{"formula": "CuScSi", "sg": "No. 189", "case": "(10-10) facet, thickness t = 5.5 Å", "xc": "PBEsol", "surface energy [J/m²]": 2.08}
{"formula": "scheelite-type CaF4Zn", "case": "(001) facet, thickness t = 11.0 Å", "xc": "PBEsol", "surface energy [J/m²]": 0.48}
{"formula": "CuPt-ordered AsIn2Sb", "case": "(11-20) facet, thickness t = 4.5 Å", "xc": "SevenNet-0 (machine-learned potential)", "surface energy [J/m²]": 0.29}
{"formula": "CoGeNiSi", "sg": "No. 26", "case": "(010) facet, thickness t = 17.7 Å", "xc": "AM05", "remark": "doubtful: it includes the strain energy of another functional's geometry", "surface energy [J/m²]": 2.27}
{"formula": "MnP", "sg": "No. 62", "case": "(100) facet, thickness t = 10.3 Å", "xc": "PBEsol", "surface energy [J/m²]": 2.90}
{"formula": "monoclinic O4WZn", "case": "(001) facet, thickness t = 10.0 Å", "xc": "PBE", "surface energy [J/m²]": 0.76}
{"formula": "AlSi2Y2", "sg": "No. 71", "case": "(100) facet, thickness t = 6.1 Å", "xc": "r²SCAN", "surface energy [J/m²]": 1.49}
{"formula": "α-quartz SiO2", "sg": "P3221", "case": "(0001) surface, 9.1 Å film", "xc": "PBE", "remark": "doubtful: it includes the strain energy of another functional's geometry", "surface energy [J/m²]": 2.29, "lab value": "SiO2 (quartz, P3121): mean surface energy 0.78 J/m² (powder)"}
{"formula": "O2Ti-II", "case": "(100) facet, thickness t = 9.2 Å", "xc": "revPBE", "remark": "doubtful: it includes the strain energy of another functional's geometry", "surface energy [J/m²]": 0.92, "lab value": "O2Ti (rutile, P42/mnm): mean surface energy 2.2 J/m² (surface enthalpy)"}
{"formula": "Sb2Ti", "sg": "No. 140", "case": "(101) facet, thickness t = 6.6 Å", "xc": "MACE-MPA-0 (machine-learned potential)", "surface energy [J/m²]": 0.77}
{"formula": "Ti2N2O", "sg": "Cmc21", "case": "(010) surface, 6.0 Å film", "xc": "LDA", "remark": "doubtful: it includes the strain energy of another functional's geometry", "surface energy [J/m²]": 1.57}
{"formula": "MoP", "sg": "P63/mmc", "case": "(10-10) surface, 11.1 Å film", "xc": "PBEsol", "surface energy [J/m²]": 1.70}
{"formula": "AlGaNP", "sg": "No. 156", "case": "(11-20) facet, thickness t = 6.9 Å", "xc": "PBEsol", "surface energy [J/m²]": 0.46}
{"formula": "Ge2Pt", "sg": "No. 58", "case": "(010) facet, thickness t = 9.3 Å", "xc": "PET-OMat-S (machine-learned potential)", "surface energy [J/m²]": 0.92}
{"formula": "LaRhSi3", "sg": "No. 107", "case": "(100) facet, thickness t = 8.6 Å", "xc": "r2SCAN+rVV10", "remark": "doubtful: it includes the strain energy of another functional's geometry", "surface energy [J/m²]": 1.43}
{"formula": "NSeTa", "sg": "No. 14", "case": "(010) facet, thickness t = 8.6 Å", "xc": "LDA", "surface energy [J/m²]": 1.08}
{"formula": "Ga2LiSc2", "sg": "No. 127", "case": "(100) facet, thickness t = 6.9 Å", "xc": "PET-MAD-S 1.6 (machine-learned potential)", "surface energy [J/m²]": 1.45}
{"formula": "Ag2GeS3", "sg": "No. 36", "case": "(100) facet, thickness t = 17.5 Å", "xc": "SevenNet-l3i5 (machine-learned potential)", "surface energy [J/m²]": 0.09}
{"formula": "Ag2CdMg", "sg": "No. 225", "case": "(110) facet, thickness t = 7.0 Å", "xc": "MACE-MPA-0 (machine-learned potential)", "surface energy [J/m²]": 0.72}
{"formula": "GaN", "case": "(10-10) facet, thickness t = 5.6 Å", "xc": "RPBE+D3", "remark": "doubtful: it includes the strain energy of another functional's geometry", "surface energy [J/m²]": 1.61}
{"formula": "Pt3In2", "sg": "P63/mmc", "case": "(0001) surface, 20.6 Å film", "xc": "r²SCAN", "remark": "doubtful: it includes the strain energy of another functional's geometry", "surface energy [J/m²]": 1.02}
{"formula": "AlZr", "sg": "No. 187", "case": "(11-20) facet, thickness t = 6.1 Å", "xc": "r²SCAN", "remark": "doubtful: it includes the strain energy of another functional's geometry", "surface energy [J/m²]": 1.29}
{"formula": "Ge2W", "sg": "No. 139", "case": "(100) facet, thickness t = 5.0 Å", "xc": "r²SCAN", "surface energy [J/m²]": 1.79}
{"formula": "O4TiW", "sg": "No. 65", "case": "(100) facet, thickness t = 6.7 Å", "xc": "PET-OMAD-S (machine-learned potential)", "surface energy [J/m²]": 1.04}
{"formula": "In2SeTe", "sg": "No. 123", "case": "(110) facet, thickness t = 12.2 Å", "xc": "AM05", "remark": "doubtful: it includes the strain energy of another functional's geometry", "surface energy [J/m²]": 0.23}
{"formula": "Na2Te", "sg": "Fm-3m", "case": "(111) surface, 12.3 Å film", "xc": "revPBE", "remark": "doubtful: it includes the strain energy of another functional's geometry", "surface energy [J/m²]": 0.12}
{"formula": "B2 AlNi", "case": "(110) facet, thickness t = 4.1 Å", "xc": "SevenNet-l3i5 (machine-learned potential)", "surface energy [J/m²]": 1.45}
{"formula": "antifluorite Mg2Sn", "sg": "Fm-3m", "case": "(110) surface, 7.1 Å film", "xc": "LDA", "remark": "doubtful: it includes the strain energy of another functional's geometry", "surface energy [J/m²]": 0.76}
{"formula": "FeMo2", "sg": "No. 69", "case": "(001) facet, thickness t = 19.3 Å", "xc": "vdW-DF2", "remark": "doubtful: it includes the strain energy of another functional's geometry", "surface energy [J/m²]": 2.43}
{"formula": "tetragonal Si2W", "sg": "No. 139", "case": "(100) facet, thickness t = 4.8 Å", "xc": "PBE", "surface energy [J/m²]": 2.63}
{"formula": "B2 AuMg", "sg": "No. 221", "case": "(110) facet, thickness t = 20.8 Å", "xc": "LDA", "remark": "doubtful: it includes the strain energy of another functional's geometry", "surface energy [J/m²]": 1.05}
{"formula": "PPd3", "sg": "No. 62", "case": "(010) facet, thickness t = 11.1 Å", "xc": "SevenNet-0 (machine-learned potential)", "surface energy [J/m²]": 1.03}